DFT results

Ca3MgN2 (C2/m) by r2SCAN+rVV10 -> interband ε_2 at 0.5 eV 17, interband ε_2 at 0.75 eV 3.6, interband ε_2 at 1 eV 1.3, interband ε_2 at 1.25 eV 0.89, interband ε_2 at 1.5 eV 0.82, interband ε_2 at 2 eV 2.8
Ni5LaGe2 (Immm) by DFT-r2SCAN -> interband ε_2 at 0.5 eV 75, interband ε_2 at 0.75 eV 54, interband ε_2 at 1 eV 47, interband ε_2 at 1.25 eV 36, interband ε_2 at 1.5 eV 29, interband ε_2 at 2 eV 16
Ba2Rh5Ge4 (Fmmm) by DFT-r2SCAN -> interband ε_2 at 3 eV 9.7, interband ε_2 at 5 eV 6.4
Pt3Zr7 (P6_3mc) by DFT-r2SCAN -> interband ε_2 at 0.5 eV 98, interband ε_2 at 0.75 eV 71, interband ε_2 at 1 eV 47, interband ε_2 at 1.25 eV 36, interband ε_2 at 1.5 eV 28, interband ε_2 at 2 eV 21
Al2Pd4HfLa (P-6m2) by DFT-r2SCAN -> interband ε_2 at 0.5 eV 77, interband ε_2 at 0.75 eV 34, interband ε_2 at 1 eV 24, interband ε_2 at 1.25 eV 17, interband ε_2 at 1.5 eV 13, interband ε_2 at 2 eV 9.2
RhNiCa2Si2 (P-4m2) by DFT-r2SCAN -> interband ε_2 at 3 eV 11, interband ε_2 at 5 eV 5.7
Sc2Pd3Si (P63/mmc) by DFT-r2SCAN -> interband ε_2 at 3 eV 12, interband ε_2 at 5 eV 6.2
AuNi2Fe (Pmmm) by DFT-r2SCAN -> interband ε_2 at 0.5 eV 46, interband ε_2 at 0.75 eV 33, interband ε_2 at 1 eV 37, interband ε_2 at 1.25 eV 33, interband ε_2 at 1.5 eV 31, interband ε_2 at 2 eV 24
Pa2PI2 (P-3m1) by r2SCAN+rVV10 -> interband ε_2 at 3 eV 5.2, interband ε_2 at 5 eV 6.7
InMgCa (P4/nmm) by DFT-r2SCAN -> interband ε_2 at 3 eV 7.6, interband ε_2 at 5 eV 3.7
Mn2Ru (Cmcm) by DFT-r2SCAN -> interband ε_2 at 3 eV 21, interband ε_2 at 5 eV 8.5
ZnCeGe (P6_3/mmc) by DFT-r2SCAN -> interband ε_2 at 3 eV 15, interband ε_2 at 5 eV 10